First-principles data

crystal & symmetry & system & theory & remark & result \\
\hline
AgAl & R-3m & - & LAK & - & mean atomic volume 17.4 Å³/atom \\
FeNaN & #186 & -1% biaxial strain in the (10-10) plane & PBE & - & mean atomic volume 12.7 Å³/atom \\
AlY₂InN₄ & #156 & P3m1 order with 40% unlike pairs & HSEsol & - & theoretical band gap Eg 2.09 eV \\
AlInO₃ & #160 & - & MACE-MPA-0+D3(BJ) (machine-learned potential) & without LO-TO splitting & maximum zone-center phonon frequency (no LO-TO splitting) 710 cm-1 \\
Sn₅S₈Se₂ & #156 & - & PBE+D3(BJ) & - & unit-cell parameter a 3.698 Å; lattice parameter c 29.16 Å; crystal density 4.847 g/cm3; nearest-neighbor distance averaged over all atoms 2.603 Å \\
Rb3LiGe4 & Pnma & on the lattice of K3LiGe4 & PBEsol & - & effective mass of electrons 0.35 mₑ \\
Ga₂InLuO₆ & #146 & +0.8% biaxial strain in the (0001) plane & PET-MAD-S 1.6 (machine-learned potential) & - & strain energy 1.722 meV atom⁻¹; ⟨σ∥⟩ (tension positive) 3.010 GPa \\
Ga₃N₂As & #186 & on the lattice of Ga3N2P & PBEsol & - & density of states within about 0.4 eV of the Fermi energy 0.103 states/eV per atom \\